According to TM, C7H8N4S (P2_1) (at 2 GPa) has a mean electron effective mass of 5.72 electron masses.
According to HSE06, ordered BeSn0.5Ge0.5P0.5As1.5 (P1) (at 0.5 GPa) has a mean electron effective mass of 0.32 electron masses.
According to PBEsol, Zn2BaSi2O7 (Cmcm) has a mean electron effective mass of 0.41 electron masses.
At the PBEsol level, Y6ScGaN8 (P2/m) (+3% biaxial strain in the (001) plane, other dimensions held) (remark: doubtful: the gap is so narrow that the bands may be inverted) shows a mean electron effective mass of 0.20 electron masses.
According to PBEsol, In4Pb3O9 (R32) has a mean electron effective mass of 0.63 electron masses.
At the PBEsol level, Cd2SiTe4 (I-42m) shows a mean electron effective mass of 0.16 electron masses.
According to N12, ordered HfSi0.5Ge0.5O4 (Pmma) has a mean electron effective mass of 0.47 electron masses.
According to rev-vdW-DF2, InSiTe3 (C2/m) has a mean electron effective mass of 0.45 electron masses.
At the mTASK level, Sn2SiSSe5 (P3m1) shows a mean electron effective mass of 0.58 electron masses.
According to r2SCAN, ordered YSc0.5In0.5N2 (C2) has a mean electron effective mass of 0.30 electron masses.
According to PBEsol, Zn6S5Te (R3) has a mean electron effective mass of 0.16 electron masses.
According to HSE06, AcLi2NaSb2 (P-3m1) has a mean electron effective mass of 0.38 electron masses.